Relaxed structures from a DFT study of a Si vacancy near the interface of SiO2 on Si(111)

They can include metastable forms and reference structures, such as a clean host or a free molecule. Learned potentials proposed many of the starting structures, and made any amorphous part.

A periodic cell (H6O85Si181, charge -1, net moment 1 μB), relaxed in HSE06:
272
Lattice="11.5491 0 0 0 13.3358 0 -0.2515 0.7446 30.4363" pbc="T T T"
Si 9.584 3.601 0.578
Si 7.652 0.2 0.692
Si 11.485 0.272 0.727
Si 5.638 10.322 0.707
Si 9.621 10.252 0.707
Si 3.82 0.379 0.82
Si 1.998 3.441 0.791
Si 0.066 6.882 0.763
Si 3.807 6.904 0.786
Si 1.892 10.258 0.76
Si 5.727 3.586 0.878
Si 7.659 6.837 0.894
Si 7.625 9.156 1.383
Si 7.699 2.453 1.455
Si 11.498 2.494 1.481
Si 1.934 5.704 1.53
Si 9.652 5.779 1.522
Si 11.527 9.12 1.517
Si 1.891 12.504 1.472
Si 5.714 12.508 1.533
Si 9.584 12.466 1.515
Si 3.795 9.131 1.55
Si 5.72 5.793 1.661
Si 3.865 2.487 1.795
Si 7.708 2.454 3.846
Si 7.662 9.14 3.786
Si 1.894 12.477 3.843
Si -0.029 2.474 3.861
Si 1.919 5.744 3.899
Si 9.646 5.769 3.885
Si -0.03 9.119 3.868
Si 3.824 9.12 3.896
Si 5.737 12.478 3.887
Si 9.596 12.473 3.876
Si 5.772 5.779 4.001
Si 3.843 2.468 4.081
Si 1.891 7.989 4.64
Si 9.579 8.014 4.624
Si 7.667 11.346 4.634
Si -0.028 11.351 4.637
Si 1.875 1.341 4.694
Si 5.795 1.345 4.708
Si 9.611 1.36 4.683
Si -0.013 4.661 4.722
Si 7.743 4.651 4.728
Si 5.765 8.031 4.672
Si 3.808 11.355 4.657
Si 3.836 4.698 4.771
Si 5.782 1.34 7.048
Si 1.886 1.354 7.044
Si 1.896 7.99 6.992
Si 5.768 8.017 7.024
Si 9.594 8.011 6.997
Si -0.026 11.35 6.994
Si 3.817 11.349 7.014
Si 7.676 11.346 6.996
Si 9.625 1.353 7.056
Si 0.018 4.645 7.083
Si 7.803 4.624 7.129
Si 3.848 4.679 7.091
Si -0.026 0.222 7.828
Si 3.825 0.238 7.801
Si 7.694 0.224 7.811
Si 5.805 3.574 7.797
Si -0.032 6.893 7.794
Si 3.829 6.913 7.798
Si 7.686 6.885 7.811
Si 1.881 10.216 7.759
Si 5.751 10.243 7.795
Si 9.598 10.237 7.783
Si 1.938 3.56 7.886
Si 9.747 3.493 8.063
Si 5.779 3.572 10.126
Si 3.784 6.898 10.138
Si 1.851 10.225 10.105
Si 5.732 10.245 10.148
Si 9.585 10.257 10.145
Si -0.041 0.301 10.169
Si 3.809 0.264 10.162
Si 1.698 3.409 10.211
Si -0.023 6.891 10.151
Si 7.668 6.882 10.167
Si 7.662 13.572 10.158
Si 9.825 3.425 10.57
Si 3.795 2.539 10.835
Si 7.691 2.458 10.938
Si 1.884 5.695 10.869
Si 5.71 5.788 10.911
Si 9.61 5.776 10.947
Si -0.068 9.115 10.944
Si 3.783 9.132 10.873
Si 7.666 9.133 10.927
Si 1.856 12.451 10.853
Si 5.728 12.469 10.939
Si 9.578 12.49 10.953
Si 11.145 2.632 12.743
Si 3.707 2.549 13.172
Si 1.824 5.811 13.22
Si 3.719 9.176 13.205
Si 1.773 12.498 13.183
Si 7.535 2.459 13.259
Si 5.642 5.808 13.266
Si 9.526 5.898 13.271
Si 11.419 9.147 13.317
Si 7.6 9.19 13.283
Si 5.661 12.501 13.3
Si 9.463 12.512 13.315
Si 1.627 1.495 13.537
Si 7.612 4.71 13.933
Si 11.418 4.697 13.934
Si 5.65 8.062 13.94
Si 5.587 1.415 14.021
Si 9.499 1.436 14.033
Si 1.83 8.026 14.013
Si 3.704 11.39 14.002
Si 11.391 11.395 14.034
Si 3.706 4.732 14.139
Si 9.466 8.065 14.159
Si 7.549 11.379 14.175
Si 1.744 1.43 15.866
Si 7.628 4.678 16.246
Si -0.089 4.702 16.296
Si 5.64 8.069 16.256
Si 3.665 11.375 16.347
Si 5.619 1.427 16.356
Si 9.537 1.428 16.433
Si 1.839 8.039 16.362
Si 11.326 11.382 16.388
Si 9.42 7.98 16.547
Si 3.711 4.75 16.576
Si 7.498 11.35 16.594
Si 3.616 13.661 16.842
Si 0.007 13.652 16.98
Si 1.755 3.46 17.062
Si 5.725 3.66 17.139
Si -0.089 6.926 17.107
Si 1.704 10.272 17.055
Si 7.54 13.663 17.131
Si 9.556 3.681 17.199
Si 7.39 6.81 17.162
Si 3.803 7.064 17.288
Si 5.496 10.191 17.259
Si 9.449 10.202 17.315
H 3.401 0.447 18.301
O 0.557 0.463 18.541
O 1.534 2.97 18.642
O 6.853 6.481 18.715
O 1.58 10.236 18.692
O 7.424 0.542 18.765
O 6.041 3.899 18.753
O 9.693 3.885 18.843
O 4.09 7.459 18.898
O 5.194 9.872 18.875
O 9.543 10.03 18.971
Si 0.116 6.769 19.43
Si 1.202 1.619 19.469
Si 6.504 5.176 19.64
H 1.123 5.749 19.824
Si 4.511 8.74 19.839
O 10.2 6.254 19.981
O 0.66 8.168 20.135
Si 1.581 9.525 20.122
O 7.917 11.699 20.121
Si 8.015 13.306 20.134
O 2.531 1.095 20.234
Si 9.475 4.801 20.169
O 9.546 13.759 20.309
O 7.884 4.882 20.424
Si 8.866 10.419 20.385
O 3.113 9.197 20.522
O 0.125 1.885 20.641
O 5.283 5.379 20.698
O 7.96 9.249 21.022
O 5.508 8.507 21.121
O 1.039 10.593 21.187
O 7.211 0.555 21.372
Si 10.651 0.879 21.384
O 4.754 1.386 21.532
O 10.095 4.151 21.493
O 9.989 10.752 21.479
Si 3.156 1.467 21.667
H 1.481 7.188 21.806
O -0.137 12.891 21.906
Si 6.704 9.148 22.037
Si -0.146 11.28 22.021
O 2.714 2.967 22.099
Si 5.186 5.511 22.307
Si 6.031 0.897 22.374
O 10.029 1.766 22.595
O 6.314 10.602 22.629
O 6.648 6.061 22.69
O 1.342 6.899 22.708
Si 10.419 3.334 22.831
O 3.958 6.466 22.797
O 2.639 13.785 22.825
O 5.096 4.113 23.114
O 0.415 3.424 23.187
O 5.622 12.971 23.262
O 6.573 2.015 23.386
O 7.122 8.375 23.418
Si 1.975 3.399 23.482
Si 2.55 6.366 23.629
O 0.033 10.846 23.552
Si 6.062 11.57 23.89
O 2.411 4.821 24.035
Si 7.053 6.873 24.01
O 9.683 3.97 24.106
Si 5.984 3.278 24.17
Si 2.272 0.72 24.388
O 2.343 2.312 24.62
O 8.446 6.302 24.63
O 0.758 13.611 24.673
O 7.229 4.05 24.817
O 4.832 11.081 24.805
O 7.346 11.756 24.875
H 9.868 13.124 24.918
Si 0.736 10.584 24.97
O 2.314 10.899 24.957
Si 8.662 4.737 25.063
O 5.84 6.63 25.075
O 2.391 7.126 25.058
O 0.612 9.037 25.344
O 3.315 13.269 25.338
O 5.034 2.852 25.402
Si 3.558 11.688 25.588
Si 11.132 13.074 25.649
O 0.021 11.556 26.045
Si 1.474 7.922 26.12
Si 7.547 11.961 26.473
O 9.125 4.624 26.611
Si 5.763 6.277 26.659
O 8.944 11.28 26.929
O 7.522 13.521 26.881
Si 5.121 3.26 26.964
O 0.336 7.122 26.977
O 11.012 13.965 26.977
O 5.827 4.715 27.051
O 7.061 7.037 27.2
O 2.463 8.547 27.247
O 3.78 11.474 27.18
O 4.391 6.803 27.286
O 6.369 11.227 27.265
O 3.674 3.325 27.647
O 5.959 2.138 27.751
O 8.528 2.39 27.8
O 10.97 3.146 27.819
O 10.642 9.364 27.835
Si 9.454 3.694 27.901
Si 7.336 1.347 27.989
O 1.609 1.78 27.955
O 4.87 9.236 28.047
Si 5.019 10.836 28.017
Si 0.013 1.659 28.074
O 9.485 7.042 28.132
Si 10.922 7.777 28.108
Si 3.771 8.062 28.062
Si 9.325 10.266 28.129
Si 7.992 7.622 28.343
O 8.088 9.231 28.305
Si 2.728 2.632 28.744
O 9.249 4.399 29.35
O 7.359 0.755 29.485
O 11.136 1.083 29.519
O 9.494 11.103 29.495
O 5.098 11.349 29.536
O 2.024 3.804 29.63
O 0.034 7.595 29.562
O 3.449 7.643 29.576
O 3.547 1.566 29.657
O 7.309 7.208 29.726
H 1.659 10.961 29.705
H 5.328 4.359 29.833

A periodic cell (H12O170Si363, charge +2), relaxed in HSE06:
545
Lattice="11.5491 13.3358 0 -11.5491 13.3358 0 -0.2515 0.7446 30.4363" pbc="T T T"
Si -2.004 3.616 0.554
Si -2.006 16.948 0.564
Si -0.106 0.28 0.695
Si 1.957 3.452 0.75
Si 0.026 6.897 0.732
Si 3.76 6.924 0.746
Si -5.947 10.336 0.685
Si -1.962 10.26 0.681
Si 1.851 10.273 0.732
Si 5.601 10.334 0.688
Si -3.94 13.543 0.668
Si 7.608 13.542 0.653
Si -0.103 13.615 0.706
Si 0.025 20.233 0.743
Si 3.75 20.258 0.743
Si -1.965 23.596 0.677
Si 1.849 23.611 0.73
Si -7.77 13.728 0.792
Si 3.781 13.728 0.795
Si 1.959 16.787 0.761
Si -5.869 16.933 0.849
Si 5.677 16.932 0.835
Si -3.932 6.85 0.851
Si -3.93 20.187 0.864
Si -3.961 9.167 1.344
Si -0.087 2.504 1.441
Si 7.589 9.168 1.35
Si -9.698 12.519 1.441
Si 1.855 12.517 1.444
Si -3.896 15.8 1.42
Si 7.652 15.799 1.401
Si 1.897 5.718 1.485
Si -1.937 5.799 1.481
Si -7.796 9.149 1.513
Si -0.056 9.134 1.49
Si 3.755 9.148 1.52
Si -5.876 12.522 1.509
Si -2.005 12.476 1.487
Si 5.676 12.522 1.506
Si 9.543 12.474 1.472
Si -0.087 15.84 1.455
Si -1.937 19.132 1.494
Si 1.889 19.051 1.505
Si -0.058 22.472 1.492
Si -5.876 19.147 1.61
Si 5.662 19.151 1.584
Si -7.728 15.837 1.763
Si 3.826 15.836 1.766
Si -3.932 9.153 3.744
Si 7.615 9.159 3.75
Si -0.078 2.491 3.816
Si -1.962 5.796 3.834
Si 1.872 5.773 3.846
Si -0.073 9.134 3.837
Si -9.702 12.496 3.811
Si -2.001 12.476 3.845
Si 1.851 12.491 3.814
Si 9.547 12.48 3.825
Si -3.904 15.801 3.809
Si -0.074 15.823 3.833
Si 7.648 15.805 3.786
Si -0.072 22.477 3.839
Si -7.773 9.147 3.858
Si 3.774 9.145 3.863
Si -5.861 12.491 3.86
Si 5.691 12.495 3.857
Si -5.855 19.149 3.945
Si -1.963 19.134 3.853
Si 1.865 19.104 3.873
Si 5.686 19.156 3.912
Si -7.761 15.82 4.049
Si 3.795 15.82 4.052
Si -3.906 4.694 4.596
Si -0.057 4.691 4.645
Si -2.014 8.035 4.587
Si 1.852 8.012 4.609
Si -5.835 8.057 4.627
Si 5.716 8.059 4.631
Si -7.79 11.377 4.629
Si -3.929 11.356 4.597
Si -0.068 11.366 4.604
Si 3.766 11.377 4.63
Si 7.623 11.363 4.598
Si -1.99 14.712 4.628
Si 9.558 14.703 4.609
Si -3.885 18.017 4.633
Si -2.014 21.379 4.587
Si 1.851 21.351 4.608
Si -0.073 24.709 4.603
Si 3.777 4.717 4.727
Si -9.726 14.695 4.659
Si -5.81 14.695 4.674
Si 1.832 14.692 4.66
Si 5.749 14.698 4.671
Si -0.077 18.016 4.675
Si 3.782 18.054 4.727
Si -3.906 4.705 6.954
Si -0.065 4.7 6.991
Si 3.769 4.716 7.048
Si -5.833 8.05 6.981
Si -2.005 8.031 6.958
Si 1.851 8.021 6.96
Si 5.704 8.056 6.982
Si -3.92 11.341 6.955
Si -7.781 11.371 6.988
Si -0.075 11.351 6.958
Si 3.769 11.372 6.988
Si 7.628 11.364 6.959
Si -9.72 14.693 7.012
Si -5.83 14.687 7.013
Si -1.994 14.671 7.011
Si 1.839 14.686 7.012
Si 5.731 14.695 7.012
Si 9.553 14.704 6.969
Si -3.908 18.034 7.025
Si 3.794 18.053 7.048
Si -2.005 21.385 6.956
Si 1.865 21.365 6.957
Si -0.076 24.71 6.96
Si -0.056 18.032 7.051
Si -1.995 3.591 7.75
Si 1.842 10.242 7.745
Si -0.071 20.281 7.738
Si 1.836 23.585 7.745
Si -0.093 0.245 7.785
Si 1.847 3.584 7.788
Si -3.921 6.923 7.768
Si -0.072 6.928 7.755
Si 3.781 6.943 7.775
Si -1.994 10.249 7.76
Si -5.849 10.266 7.769
Si 5.707 10.273 7.769
Si -7.777 13.592 7.781
Si -3.92 13.553 7.758
Si -0.076 13.558 7.777
Si 3.787 13.593 7.78
Si 7.646 13.576 7.769
Si -5.84 16.921 7.754
Si -1.985 16.892 7.792
Si 1.871 16.915 7.78
Si 5.733 16.927 7.759
Si -3.921 20.276 7.757
Si 3.788 20.279 7.774
Si -1.994 23.603 7.757
Si -1.997 3.602 10.096
Si 1.863 3.597 10.128
Si -3.921 6.928 10.131
Si -0.063 6.93 10.112
Si 3.767 6.943 10.116
Si -1.993 10.248 10.123
Si 1.817 10.248 10.095
Si -5.833 10.272 10.122
Si 5.696 10.268 10.122
Si -7.77 13.595 10.143
Si -3.892 13.557 10.098
Si -0.128 13.579 10.123
Si 3.774 13.598 10.142
Si 7.631 13.578 10.117
Si 11.452 13.581 10.139
Si 1.822 16.949 10.113
Si 5.721 16.936 10.098
Si -5.793 16.957 10.085
Si -3.964 20.268 10.111
Si -0.013 20.27 10.085
Si 3.8 20.277 10.116
Si -1.994 23.607 10.12
Si 1.837 23.573 10.096
Si -0.113 15.816 10.85
Si -0.083 2.48 10.888
Si -1.983 5.826 10.886
Si 1.862 5.816 10.914
Si -0.086 9.134 10.946
Si -7.775 9.164 10.882
Si -3.914 9.157 10.918
Si 3.76 9.167 10.881
Si -9.716 12.455 10.886
Si -5.846 12.489 10.94
Si 1.838 12.469 10.882
Si 5.712 12.484 10.937
Si -7.732 15.838 10.896
Si -3.926 15.763 10.872
Si 3.789 15.841 10.889
Si 7.643 15.798 10.887
Si 5.7 19.141 10.913
Si -5.875 19.15 10.924
Si 1.889 19.158 10.922
Si -3.907 22.516 10.927
Si -2.019 12.453 10.968
Si 9.528 12.481 10.964
Si -1.975 19.386 10.953
Si -0.097 22.491 10.956
Si -0.084 2.49 13.225
Si -1.968 5.833 13.231
Si 3.749 9.163 13.216
Si -9.717 12.447 13.227
Si 1.814 12.449 13.219
Si -3.846 15.823 13.212
Si 7.658 15.801 13.23
Si -7.728 15.889 13.233
Si -0.138 15.855 13.194
Si 3.808 15.888 13.228
Si 3.768 22.497 13.217
Si 1.871 5.819 13.273
Si -0.105 9.129 13.321
Si -3.909 9.165 13.277
Si -5.835 12.488 13.297
Si -2.05 12.479 13.336
Si 5.697 12.493 13.297
Si 9.5 12.49 13.334
Si -5.876 19.144 13.277
Si 5.691 19.134 13.269
Si -1.966 19.156 13.262
Si 1.887 19.164 13.277
Si -3.92 22.51 13.28
Si -0.094 22.472 13.326
Si -9.663 14.711 13.832
Si 1.866 14.72 13.784
Si -3.884 4.697 13.934
Si -5.852 8.045 13.948
Si 5.685 8.057 13.95
Si -3.902 18.045 13.934
Si -0.056 4.705 14.024
Si -7.781 11.365 14.026
Si 3.76 11.367 14.022
Si -5.826 14.744 13.991
Si 5.713 14.744 14.021
Si -0.038 18.051 14.028
Si -2.038 8.011 14.137
Si 1.862 8.037 14.054
Si -0.123 11.367 14.068
Si -1.977 14.713 14.122
Si 9.571 14.726 14.116
Si -2.039 21.378 14.135
Si 1.874 21.381 14.056
Si -0.12 24.716 14.071
Si -3.96 11.35 14.191
Si 7.585 11.366 14.191
Si -7.787 18.07 14.19
Si 3.775 18.07 14.186
Si -9.622 14.691 16.113
Si 1.896 14.703 16.073
Si -3.86 18.003 16.245
Si 7.689 17.998 16.246
Si -5.858 8.045 16.262
Si 5.683 8.053 16.263
Si -5.817 14.764 16.341
Si -0.023 4.717 16.37
Si 1.871 8.04 16.405
Si -7.81 11.355 16.37
Si -0.184 11.364 16.423
Si 3.723 11.355 16.366
Si 5.706 14.757 16.363
Si -0.021 18.058 16.373
Si 1.879 21.382 16.406
Si -0.179 24.705 16.425
Si -2.076 7.947 16.531
Si -1.948 14.75 16.511
Si 9.6 14.75 16.506
Si -2.076 21.284 16.532
Si -4.007 11.334 16.608
Si 7.536 11.34 16.607
Si -7.784 18.078 16.632
Si 3.769 18.078 16.628
Si -7.742 13.601 17.002
Si 0.068 13.625 17.047
Si 3.773 13.605 16.987
Si 1.758 10.279 17.093
Si -11.479 13.631 17.056
Si 1.816 16.792 17.139
Si 1.765 23.622 17.094
Si 1.811 3.455 17.15
Si -1.935 3.686 17.236
Si -4.103 6.792 17.157
Si -0.042 6.929 17.174
Si -3.94 13.644 17.167
Si 7.604 13.651 17.171
Si -5.753 16.989 17.15
Si -1.934 17.024 17.232
Si 5.798 16.987 17.156
Si -4.109 20.134 17.153
Si -0.038 20.273 17.17
Si 3.846 7.063 17.308
Si -5.995 10.159 17.273
Si -2.065 10.166 17.31
Si 5.546 10.168 17.272
Si 3.852 20.397 17.307
Si -2.068 23.511 17.305
H -7.768 13.665 18.482
H 3.672 13.669 18.462
O -10.992 13.797 18.627
O 0.567 13.794 18.613
O 1.525 2.994 18.721
O -4.644 6.47 18.702
O 1.643 10.31 18.72
O 1.533 16.323 18.707
O -4.644 19.804 18.697
O 1.651 23.65 18.721
O -4.126 13.867 18.785
O 7.423 13.867 18.791
O -5.407 17.221 18.752
O 6.134 17.222 18.759
O -1.821 3.919 18.868
O 4.136 7.457 18.903
O -6.307 9.854 18.88
O 5.234 9.86 18.878
O -1.819 17.262 18.863
O 4.135 20.791 18.904
O -2.015 23.289 18.944
O -2.008 9.96 18.952
Si 0.17 6.827 19.507
Si -10.345 14.968 19.545
Si 1.205 14.965 19.535
Si 0.172 20.168 19.505
Si -4.99 18.514 19.649
Si 6.557 18.515 19.653
H 1.214 5.847 19.879
Si -7.008 8.736 19.855
Si 4.536 8.739 19.854
H 1.215 19.185 19.872
O -1.292 6.277 20.035
O -1.29 19.618 20.031
O 0.604 8.292 20.102
Si 1.611 9.571 20.148
O -3.578 11.68 20.078
O 7.982 11.683 20.08
O 0.608 21.632 20.097
Si 1.618 22.909 20.148
Si -2.026 4.828 20.208
Si -3.524 13.286 20.154
Si 8.028 13.289 20.159
Si -2.023 18.169 20.206
O -2.01 13.791 20.329
O 9.539 13.802 20.338
O -8.999 14.434 20.254
O 2.544 14.431 20.258
Si -2.652 10.391 20.374
O -3.615 18.254 20.449
Si -2.651 23.723 20.37
O -3.618 4.915 20.453
O 3.139 9.204 20.515
O 3.144 22.539 20.515
O 0.131 1.899 20.712
O 0.123 15.237 20.692
O -6.235 18.709 20.673
O 5.311 18.714 20.674
O -3.564 9.248 21.045
O -3.568 22.584 21.042
O -6.014 8.501 21.129
O 5.533 8.502 21.126
O 1.108 10.658 21.216
O 1.115 23.995 21.217
O -1.502 10.735 21.428
O -4.351 13.812 21.397
O 7.198 13.807 21.404
Si -0.914 14.233 21.423
Si 10.637 14.232 21.433
O -1.493 24.054 21.419
O -1.41 4.161 21.519
O -6.782 14.723 21.544
O 4.765 14.718 21.542
O -1.408 17.504 21.518
Si -8.378 14.799 21.694
Si 3.169 14.797 21.696
O -0.158 12.908 21.937
O -0.165 26.236 21.942
Si -4.832 9.161 22.05
Si 6.715 9.16 22.048
Si -0.123 11.297 22.021
Si -0.121 24.626 22.02
O -8.831 16.294 22.127
O 2.718 16.294 22.125
Si -6.359 18.843 22.286
Si 5.186 18.847 22.286
Si -5.518 14.214 22.395
Si 6.027 14.212 22.397
O 1.392 6.831 22.594
O -5.235 10.622 22.611
O 6.311 10.619 22.612
O -1.54 15.123 22.626
O 10.015 15.121 22.64
O 1.387 20.178 22.595
O -4.915 6.092 22.679
O -4.911 19.423 22.678
O 3.942 6.438 22.762
O -8.904 13.773 22.837
O 2.642 13.775 22.842
O 3.937 19.778 22.762
Si -1.116 3.346 22.868
Si -1.118 16.682 22.864
H 0.613 7.237 22.974
H 0.613 20.591 22.979
O -6.429 17.437 23.078
O 5.116 17.441 23.076
O 0.425 3.424 23.24
O 0.424 16.75 23.234
O -5.961 12.975 23.296
O 5.583 12.973 23.298
O -4.433 8.398 23.439
O -4.949 15.342 23.381
O 6.589 15.341 23.385
O -4.431 21.731 23.435
Si 1.989 3.385 23.516
O 0.009 10.836 23.548
Si 1.987 16.721 23.513
O 0.008 24.161 23.546
Si 2.552 6.342 23.614
Si 2.547 19.682 23.612
Si -5.508 11.563 23.89
Si 6.04 11.561 23.891
Si -4.519 6.89 24.01
Si -4.515 20.223 24.008
O -1.856 4.016 24.12
O 2.443 4.806 24.064
Si -5.555 16.608 24.149
Si 5.988 16.612 24.15
O -1.855 17.348 24.12
O 2.433 18.145 24.057
Si -9.28 14.037 24.399
Si 2.27 14.041 24.404
O -3.125 6.323 24.633
O -9.199 15.626 24.647
O 2.351 15.631 24.648
O -3.12 19.657 24.631
O -10.797 13.595 24.669
O 0.753 13.601 24.679
O -6.733 11.047 24.798
O 4.817 11.047 24.803
O -4.323 17.393 24.804
O 7.223 17.394 24.801
O -4.22 11.748 24.869
O 7.33 11.745 24.866
H -1.691 13.112 24.899
H 9.857 13.102 24.889
O 2.37 7.142 25.019
Si 0.717 10.58 24.964
O 2.296 10.879 24.951
O 2.365 20.476 25.021
Si 0.715 23.909 24.964
O 2.295 24.205 24.951
Si -2.905 4.758 25.063
Si -2.902 18.092 25.065
O -5.737 19.965 25.06
O 5.805 19.966 25.058
O 0.584 9.02 25.304
O -8.245 13.239 25.346
O 3.308 13.246 25.349
O 0.576 22.35 25.305
O -6.518 16.185 25.373
O 5.023 16.201 25.375
Si -8.007 11.657 25.579
Si 3.544 11.663 25.582
Si -0.434 13.065 25.641
Si -0.435 26.397 25.632
O 0.004 11.547 26.043
O 0.004 24.88 26.04
Si 1.467 7.93 26.1
Si 1.463 21.264 26.102
Si -4.022 11.963 26.463
Si 7.532 11.969 26.459
O -2.456 4.641 26.613
O -2.453 17.977 26.616
Si -5.812 19.609 26.641
Si 5.735 19.618 26.642
O -2.619 11.292 26.917
O 8.931 11.29 26.913
O -4.053 13.524 26.867
O 7.509 13.534 26.851
Si -6.454 16.593 26.934
Si 5.096 16.603 26.937
O 0.335 7.128 26.962
O -0.569 13.961 26.967
O 10.977 13.962 26.953
O -5.75 18.048 27.034
O 5.802 18.058 27.039
O 0.337 20.46 26.972
O -4.515 7.052 27.17
O 2.461 8.572 27.209
O -7.791 11.443 27.172
O 3.758 11.447 27.175
O -4.512 20.366 27.182
O 2.458 21.914 27.204
O 4.366 6.801 27.272
O -5.193 11.224 27.262
O 6.359 11.247 27.27
O 4.365 20.145 27.278
O -7.907 16.658 27.609
O 3.646 16.668 27.62
O -5.625 15.474 27.737
O 5.928 15.478 27.728
O -0.609 3.148 27.804
O -0.921 9.371 27.809
O -3.056 15.734 27.8
O 8.497 15.735 27.809
O -0.611 16.485 27.813
O -0.922 22.701 27.81
Si -2.123 3.701 27.888
O -9.973 15.112 27.938
O 1.577 15.12 27.942
Si -2.127 17.035 27.892
Si -0.022 1.658 28.045
Si 3.759 8.075 28.031
O 4.876 9.23 28.041
Si -6.544 10.832 28.008
Si 5.008 10.833 28.003
Si -4.247 14.686 27.969
Si 7.305 14.687 27.96
Si 3.746 21.411 28.039
O -2.083 7.05 28.099
Si -0.645 7.784 28.078
O -6.688 9.231 28.076
Si -2.236 10.273 28.107
Si -0.02 14.997 28.055
O -2.081 20.379 28.111
Si -0.645 21.115 28.087
Si -2.24 23.602 28.101
Si -3.576 7.629 28.308
O -3.472 9.239 28.296
Si -3.576 20.958 28.314
O -3.477 22.568 28.28
Si -8.852 15.973 28.708
Si 2.698 15.979 28.715
O -2.321 4.417 29.335
O -2.33 17.742 29.345
O -0.45 1.081 29.493
O 0.007 7.608 29.539
O 3.404 7.666 29.544
O -2.065 11.108 29.478
O -6.478 11.371 29.522
O 5.064 11.351 29.524
O -4.228 14.092 29.469
O 7.312 14.078 29.455
O -0.447 14.425 29.505
O 3.362 20.991 29.542
O -2.072 24.433 29.473
O 1.998 3.814 29.598
O -8.032 14.916 29.636
O 3.516 14.919 29.639
O 1.993 17.151 29.608
O 0.003 20.941 29.551
O -4.263 7.208 29.692
H 1.616 10.981 29.678
O -4.258 20.548 29.704
H 1.608 24.316 29.675
H -6.267 17.699 29.805
H 5.26 17.692 29.793
